TM gives a neutral Ag_Y center (site 2 of 3) in tetragonal CaY₃Ag₄ in P4/mmm (32-atom cell, μi = μi(pure element)) (remark: doubtful: it includes the strain energy of another functional's geometry) an E_form of 1.07 eV.
TM gives a neutral Cᵢ center in tetragonal Sc₂CoNiGa₁₀ in P4/mmm (28-atom cell, μi = μi(pure element)) (remark: doubtful: it includes the strain energy of another functional's geometry) an E_form of 1.98 eV.
r2SCAN+D3(BJ)-ATM predicts that a neutral Se-on-Pd antisite in PdCu2Se4 in Imma (28-atom cell, from the pure elements) has an E_form of 1.67 eV.
DFT-r2SCAN gives a neutral V_Au center in orthorhombic Ba₃Au in Cmcm (supercell of 24 atoms, under gold-rich conditions) an E_form of 1.74 eV.
DFT-r2SCAN gives a neutral H interstitial in Zr4RhCo in I422 (24-atom cell, from the pure elements) an E_form of -0.80 eV.
PET-OMAD-S (machine-learned potential) gives a neutral V_Ag center (site 1 of 3) in monoclinic YAg₉Bi₂ in C2/m (36-atom cell, μi = μi(pure element)) an E_form of 0.27 eV.
DFT (LDA) predicts that a neutral Hᵢ center in tetragonal TaIr₂Ga in P4/mmm (32-atom cell, μi = μi(pure element)) (remark: doubtful: it includes the strain energy of another functional's geometry) has an E_form of -0.32 eV.
DFT-PBEsol predicts that a neutral Pd vacancy in Pd2AuSn in P4/mmm (32-atom cell, from the pure elements) has an E_form of 0.91 eV.